DFT results

HSE06 hybrid DFT run on substitutional nitrogen on the carbon site in the vicinity of the polar-face 4H-SiC/SiO2 interface, SiC side of interface 1 between Si-face 4H-SiC(0001) and SiO2, depth 6.4 Å, site with bonds to 4 Si (remark: one site in one model; shallow levels aren't counted) finished: charge state of lowest formation energy for EF from Ev to Ec of 4H-SiC = 1 e